{"formula": "amorphous Si3N4 with surface densities of 4.3 NH2 and 4.3 NH per nm²", "case": "bis(ethylbenzene)molybdenum adsorbed on a full inhibitor layer of acetic acid (bound by AcOH + NH2* → C2H3O2* + NH3; 4.3 per nm²), lateral cell area: 1.16 nm²", "xc": "HSE06-D3(BJ)//r²SCAN+rVV10", "remark": "not checked against measurements; crowded by its periodic images; one patch of a glass that a learned potential made; the slab has a lower form", "energy change on adsorption of the intact molecule (negative if bound) [eV]": -1.00}
{"formula": "bare W(110) slab", "case": "tetraisopropoxohafnium adsorbed on a full inhibitor layer of butanethiol (bound by BuSH → C4H9* + S* + ½ H2; 2.7 per nm²), lateral cell area: 1.48 nm²", "xc": "rev-vdW-DF2//r²SCAN+rVV10", "remark": "not checked against measurements; its electronic state is in doubt", "energy change on adsorption of the intact molecule (negative if bound) [eV]": -0.91}
{"formula": "bare Ru(0001)", "case": "tetrakis(dimethylamido)hafnium adsorbed, 1.01 nm² cell", "xc": "r²SCAN+rVV10", "remark": "crowded by its periodic images", "energy change on adsorption of the intact molecule (negative if bound) [eV]": -4.00}
{"formula": "OH-terminated amorphous SiO2 (4.1 OH nm⁻²)", "case": "CF3COOH adsorbed, lateral cell area: 1.45 nm²", "xc": "r²SCAN+rVV10", "remark": "not checked against measurements; one patch of a glass that a learned potential made; the slab has a lower form", "energy change on adsorption of the intact molecule (negative if bound) [eV]": -1.03}
{"formula": "bare Cu(111) slab", "case": "dichlorobis(cyclopentadienyl)hafnium adsorbed on a full inhibitor layer of acetylacetone (enol) (bound by Hacac → C5H7O2* + ½ H2; 2.7 per nm²), lateral cell area: 1.48 nm²", "xc": "rev-vdW-DF2//r²SCAN+rVV10", "remark": "not checked against measurements; the inhibitors move aside, over an unknown barrier", "energy change on adsorption of the intact molecule (negative if bound) [eV]": -0.67}
{"formula": "OH-terminated amorphous Al2O3 (7.2 OH nm⁻²)", "case": "dicarbonyl(methylcyclopentadienyl)(nitrosyl)molybdenum adsorbed on a full inhibitor layer of aniline (bound by aniline + OH* → C6H6N* + H2O; 4.5 per nm²), lateral cell area: 1.11 nm²", "xc": "optB88-vdW//r²SCAN+rVV10", "remark": "not checked against measurements; one patch of a glass that a learned potential made; the slab has a lower form", "energy change on adsorption of the intact molecule (negative if bound) [eV]": -0.76}
{"formula": "bare Mo(110) slab", "case": "MoOCl4 adsorbed on a full inhibitor layer of bis(dimethylamino)dimethylsilane (bound by SiMe2(NMe2)2 → SiC6H17N2* + ½ H2; 2.0 per nm²), less one molecule per cell,, lateral cell area: 1.54 nm²", "xc": "r²SCAN+rVV10", "remark": "not checked against measurements", "energy change on adsorption of the intact molecule (negative if bound) [eV]": -6.62}
{"formula": "OH-terminated amorphous HfO2 (6.7 OH nm⁻²)", "case": "tetrakis(dimethylamido)hafnium adsorbed on a full inhibitor layer of 2,2,6,6-tetramethyl-3,5-heptanedione (enol) (bound by Hthd + OH* → C11H19O2* + H2O; 1.7 per nm²), lateral cell area: 1.19 nm²", "xc": "r²SCAN+rVV10", "remark": "not checked against measurements; one patch of a glass that a learned potential made", "energy change on adsorption of the intact molecule (negative if bound) [eV]": -0.65}